PBE predicts that a sheet of W2Se3S (+2% biaxial strain in its plane) (remark: doubtful) has an ionization potential of 5.44 eV.
HSE06@PBE gives a two-dimensional crystal of In$_{3}$Ga$_{5}$Se$_{8}$ (-1% biaxial strain in its plane) (remark: doubtful) an ionization potential of 6.22 eV.
HSE06@PBE gives a two-dimensional crystal of In$_{2}$SeS (remark: doubtful) an ionization potential of 6.78 eV.
PBEsol predicts that a two-dimensional crystal of BiSbN$_{2}$F$_{2}$ (on the lattice of BiAsN2F2) has an ionization potential of 5.93 eV.